First-principles data

According to TASK, defect complex of an oxygen vacancy and an added nitrogen atom near the a-SiO₂/a-InGaZnO₄ heterointerface (6.4 Å deep in a-InGaZnO₄, measured from interface 1) (remark: one site in one model; includes a wider rearrangement of the stack; an unsure charge correction; the same calculation in HSE06 missed its lab check) has a transition level above valence band of amorphous InGaZnO4 (+4/-1) of 1.16 eV.